{"formula": "AlB2-type TbB₂ (10-11)", "case": "9.0 Å film", "xc": "DFT (PBEsol)", "electron work function [eV]": 3.18}
{"formula": "Rh₂ZnGe (110)", "sg": "Fm-3m, cubic", "case": "6.3 Å film", "xc": "HSE12s", "electron work function [eV]": 4.62}
{"formula": "TaNi2Te3", "sg": "P21/m", "case": "sheet, 2 layers", "xc": "HISS", "electron work function [eV]": 4.99}
{"formula": "Mg₅Rh₄In (110)", "sg": "P4/mmm, tetragonal", "case": "6.6 Å film", "xc": "HSE06 hybrid DFT", "electron work function [eV]": 4.27}
{"formula": "InAuNiSn (010)", "sg": "C2/m, monoclinic", "case": "6.2 Å film", "xc": "vdW-DF-cx", "electron work function [eV]": 4.32}
{"formula": "TiNbAu (100)", "sg": "P4/nmm, tetragonal", "case": "8.3 Å film", "xc": "DFT (PBEsol)", "electron work function [eV]": 3.88}
{"formula": "TiIrCuAl", "sg": "F-43m", "case": "(110) surface, 10.7 Å film", "xc": "HISS+SOC", "electron work function [eV]": 4.37}
{"formula": "Sc6GeSe2S3", "sg": "C2/m", "case": "(010) surface, 16.8 Å film", "xc": "r2SCAN meta-GGA", "electron work function [eV]": 2.98}
{"formula": "Zr₄RuRh (101)", "sg": "P4/mmm, tetragonal", "case": "12.5 Å film", "xc": "OFR2", "electron work function [eV]": 3.03}
{"formula": "PdAu₆In₂ (010)", "sg": "C2/m, monoclinic", "case": "8.2 Å film", "xc": "HSEsol", "electron work function [eV]": 4.77}
{"formula": "Mg₃Hf₃Zr (0001)", "sg": "P6₃/m, hexagonal", "case": "7.4 Å film", "xc": "DFT (PBEsol)", "electron work function [eV]": 4.04}
{"formula": "ZrCoZn", "sg": "P-62m", "case": "(10-10) surface, 17.6 Å film", "xc": "HSE06 hybrid DFT", "electron work function [eV]": 3.60}